Simulation summary

compound	case	theory	remark	metastable transition level above valence band (+5/+4) [eV]
baddeleyite-type HfO2	S on the O site next to Sc on the Hf site	r2SCAN	S_O–Sc_Hf(+5) may not be converged; a level of S_O–Sc_Hf may be missing	0.90